Calculated properties

crystal & space group & case & method & remark & result \\
\hline
HfSi & Pnma & off-center substitutional O at the Si site & PBEsol & not checked against measurements & formation energy relative to that of O's most stable site (extreme Hf-rich limit, where a native defect costs no energy) 0.00 eV; formation energy relative to that of O's most stable site (extreme Si-rich limit, where a native defect costs no energy) 1.23 eV; formation energy relative to that of O's most stable site (chemical potentials midway between their two extremes) 0.00 eV \\
SiC & F-43m & recoiling C atom, bonded to 4 Si, 184-atom cell at 0 K, kicked about 3° off [110], 33° from pointing at a bonded neighbour, on a line that passes 0.2 Å from the C atom 3.1 Å ahead & r²SCAN molecular dynamics & - & farthest excursion of the struck atom (after a recoil of 11.9 eV) 1.25 Å; farthest excursion of the struck atom (after a recoil of 14.3 eV) 1.45 Å; farthest excursion of the struck atom (after a recoil of 17.2 eV) 1.72 Å; farthest excursion of the struck atom (after a recoil of 20.6 eV) 2.74 Å; farthest excursion of the struck atom (after a recoil of 22.6 eV) 3.82 Å; farthest excursion of the struck atom (after a recoil of 24.8 eV) 4.12 Å \\
oxygen interstitial defect in amorphous In-Ga-Zn oxide of metal composition In:Ga:Zn = 3:1:2 & - & incorporated as peroxide when the defect charge is 0, one O forming bonds of 2.15 and 2.17 Å to In, the other of 2.00 Å to Zn and 2.26 Å to In & HISS & a learned potential made the glass; not checked against measurements, and a related check on crystals missed; a single hole may be bound too weakly; one site in one model & transition level below conduction band (0/-1) 0.99 eV; transition level below conduction band (-1/-2) 1.79 eV; transition level above valence band (0/-1) 2.13 eV; transition level above valence band (-1/-2) 1.32 eV \\
the gas-phase ligand exchange Ir(hfac)(CO)2 + AlH3 → IrH(CO)2 + AlH2(hfac) & - & hfac: hexafluoroacetylacetonate & PW6B95-D3(BJ)//ωB97X-D3(BJ) & not checked against measurements & transition-state enthalpy at 298 K (relative to the separated reactants, singlet path, step 2 of 2) -119.3 kJ/mol \\
polar orthorhombic (Pca21) ZrO$_{2}$ with La on 6.25% of the cation sites and compensating vacancies on 1.56% of the O sites & - & no applied stress, one SQS realization with cell contents Zr$_{30}$La$_{2}$O$_{63}$ & r²SCAN+rVV10 & - & mean static permittivity (at fixed strain) 26.2; static permittivity along the long axis a (at fixed strain) 22.4; static permittivity along b (at fixed strain) 27.2; static permittivity along the polar axis c (at fixed strain) 29.0 \\
diamond (C) & - & Pt substitutional & DD-RSH-CAM & - & zero phonon line (electron capture at charge +1) 2.91 eV; relaxation energy (electron capture at charge +1) 0.30 eV; mean phonon energy (electron capture at charge +1) 87 meV; classical barrier to nonradiative capture (electron capture at charge +1) 5.63 eV; emission peak if radiative (electron capture at charge +1) 2.61 eV; emission width at 300 K (electron capture at charge +1) 0.40 eV \\
gaseous FeCpMe(CO) & - & name: carbonyl(cyclopentadienyl)(methyl)iron & ωB97X-D3(BJ) & - & Hirshfeld spin population on the methyl ligand -0.03; Hirshfeld spin population on the carbonyl ligand -0.03 \\
Cl at the Σ9 (114)[1$\bar{1}$0] symmetric tilt grain boundary in fcc Cu & - & substituted for Cu, areal solute concentration 3.69 atoms/nm² & PBEsol + Landauer transport & the same calculation in r2SCAN missed its lab check on pure metals' clean boundaries; a lower structure may exist; the solute changed the boundary's structure; may not be converged; the boundary changed form in its last relaxation & specific resistance added to the clean boundary's 0.312 fΩ m²; specific resistance 0.430 fΩ m²; mean electron reflection probability 32.8 %; Landauer conductance per area 0.7632 ×10¹⁵ S/m² \\
atomic H adsorbed on Mo(110) precovered with 2.3 PhEt per nm² & - & 1.75 nm² cell, PhEt: ethylbenzene & optB88-vdW//rev-vdW-DF2 & the same calculation in rev-vdW-DF2 missed its lab check on clean surfaces & formation energy (against H2(g)) -0.64 eV \\
gas-phase reaction Hf(MeCp)2(CH3)2 + cyclo[CH2SiH2CH2SiH2] → Hf(CH2SiH2CH2SiH2CH3)(MeCp)2(CH3) & - & second reactant: a molecular model of a carbosilane ring of two Si; surface modeled: a low-k organosilicate & PBE0-D3(BJ)//ωB97X-D3(BJ) & not checked against measurements; another of the model's groups binds in the highest saddle, which may lie too low & activation enthalpy at 298 K (from separated reactants, singlet path) 143.5 kJ/mol \\
the gas-phase reaction HfCl3(OEt) → HfCl2(OEt) + Cl & - & - & a collision-limit estimate on ωB97M-V//PBE0-D3(BJ) & not checked against measurements & log10 of an upper bound on the high-pressure rate constant in s⁻¹ (200 °C) -38.9; log10 of an upper bound on the high-pressure rate constant in s⁻¹ (300 °C) -29.1; log10 of an upper bound on the high-pressure rate constant in s⁻¹ (400 °C) -22.2 \\
t-phase (P42/nmc) ZrO$_{2}$ with La dopants on 6.25% of cation sites and both compensating (1.56%) and uncompensated (1.56%) vacancies on the O sublattice & - & no applied stress, one SQS realization with cell contents Zr$_{30}$La$_{2}$O$_{62}$ & HSE06 on r²SCAN+rVV10 geometries & the same calculation in r2SCAN+rVV10 missed its lab check & energy relative to the polar Pca21 phase -6.0 meV per formula unit \\
solid W2Br8S2 & - & molecular crystal, space group P21/c, 2 formula units per primitive cell & PBE0-D4//rev-vdW-DF2 & the same calculation in rev-vdW-DF2 missed its lab check on differences between like compounds; melting and decomposition are ignored; the crystal's vibrations may need more k-points & log10 of the vapor pressure in Pa (25 °C) -3.9; log10 of the vapor pressure in Pa (75 °C) -1.2; log10 of the vapor pressure in Pa (125 °C) 0.8; log10 of the vapor pressure in Pa (175 °C) 2.4; sublimation temperature at a vapor pressure of 1 Torr 440 K \\
CH$_{2}$Cl⁺ + CH$_{2}$Cl + 2e⁻ channel in electron ionization of gaseous CH$_{2}$ClCH$_{2}$Cl & - & parent molecule: 1,2-dichloroethane & ωB97M-V//ωB97X-D3(BJ) & - & thermochemical threshold energy at 0 K 12.34 eV \\
substitutional Mo on the Ru site in amorphous Ru$_{46}$W$_{28}$N$_{26}$ & - & averaged over sites & r2SCAN & a learned potential made the glass & Bader charge of Mo 0.92 e; Bader volume of Mo 12.9 Å³; magnetic moment of Mo 0.0 μB; distance from Mo to its nearest atom 2.01 Å \\
ZnO & - & Mo incorporated on the Zn sublattice, defect charge +4, concentration 1e20 cm⁻³, carrier-phonon scattering not included & r²SCAN + T-matrix and Boltzmann transport & this method missed its lab check on dopants that give free carriers; the defect's scattering is probably a little low; the change in the bonds probably reaches beyond the atoms calculated; rough, as a distortion around the defect is nearly unstable & lattice thermal conductivity at 300 K (perpendicular to c) 17.1 W/(m K); lattice thermal conductivity at 300 K (along c) 18.4 W/(m K) \\